Computed values

## amorphous SiO2 with 4.1 OH per nm², adsorbed product of the step O-H* + (O)2Hf(C5H5)(NMe2)* → (O)3Hf(C5H5)* + HNMe2 (earlier: HfCp(NMe2)3 binds at O-H and loses NMe2 as HNMe2, then the grafted group loses NMe2 as HNMe2 to another O-H), coverage 0.69 per nm²
r²SCAN on r²SCAN+rVV10 geometries results
remark: one small patch, and a learned potential made the glass; the surface is metastable, as it has a lower form; the product may have lower forms
vacuum-level shift upon adsorption (vs. the adsorbate-free surface): -0.42 eV